Calculated properties

Task: estimate the HSE result for oxygen vacancy near the a-Y2O3/a-SiO2 interface (1.3 Å into the amorphous SiO2 from interface 1, at a site bonded to 2 Si + 1 Y) (remark: one site in one model; includes a wider rearrangement of the stack; not converged with the cell's size; this method missed its lab check).
Answer: (+2/0) charge transition level above the VBM of amorphous Y2O3 2.31 eV, thermodynamic transition level (+2/0), energy below the conduction band minimum of amorphous Y2O3 2.85 eV, (+2/0) charge transition level above the VBM of amorphous SiO2 3.72 eV and thermodynamic transition level (+2/0), energy below the conduction band minimum of amorphous SiO2 3.75 eV